Simulation summary

rhombohedral Li2Mn(OH)6 (R3) was studied in r²SCAN+rVV10, where its ρ equals 2.74 g cm⁻³, its E_hull (compound itself excluded from the hull) equals 45 meV atom⁻¹ and its cohesive energy equals 4.04 eV per atom.